Computed values

Formula & Space group & Case & Method & Result \\
\hline
CdPbF6 & R-3 & at 6 GPa & N12-SX & calculated direct gap E$_{g}$,dir 4.336 eV \\
Sr4CoNi3Ga8 & Cm & - & r2SCAN meta-GGA & average DOS within approximately ±0.4 eV of the Fermi level 0.531 states/eV per atom \\
Co$_{6}$SiSb & P4/mmm, #123 & - & DFT-LDA & magnetization M 0.2 μB per atom \\
Mg5SSeTe3 & R3m & -2.4% uniaxial strain along [1-100] & HSE06 hybrid DFT & average volume per atom 29 Å³ per atom \\
HfTiW2C3 & Cm & - & PET-OMat-S (machine-learned potential) & average volume per atom 12 Å³ per atom \\
CoPtPd$_{6}$Si$_{8}$ (cobalt platinum palladium silicide) & Pm, #6 & - & MACE-MPA-0 (machine-learned potential) & bulk elastic modulus 157 GPa \\
θ-TaN & P-6m2 & -3.6% biaxial strain in the (10-10) plane & DFT-LDA & average DOS within approximately ±0.2 eV of the Fermi level 0.066 states/eV per atom; strain energy 79.76 meV per atom; avg. in-plane stress (+ = tension) -35.45 GPa \\
Co-Pd compound CoPd$_{5}$ & R32, #155 & at a pressure of 3 GPa & rSCAN & average DOS within approximately ±0.2 eV of the Fermi level 1.087 states/eV per atom; spin polarization near the Fermi level -72.86 %; maximum local spin moment 2.381 μ_B \\
Zr-Co-Bi compound Zr$_{3}$CoBi & P2$_{1}$/m, #11 & - & SG4 & average DOS within approximately ±0.2 eV of the Fermi level 0.834 states/eV per atom \\
L12 FePd$_{3}$ & Pm$\bar{3}$m, #221 & -1.6% [110] uniaxial strain & DFT (PBEsol) & mass density 11.14 g/cm³; mean nearest-neighbour (NN) spacing 2.666 Å; shortest bond length from Pd to its first coordination sphere 2.666 Å; maximum distance from Pd to its first-shell neighbors 2.712 Å; mean transverse strain ε$_{trans}$ 0.492 % \\
CH$_{7}$N$_{7}$O$_{4}$ & Pc, #7 & (001) biaxial strain, ε = +3.6% & HLE16 & calculated direct gap E$_{g}$,dir 2.595 eV \\
Ir5GaAl4 & P4/mmm & - & SOGGA & ΔH$_{f}$ -0.8 eV/atom \\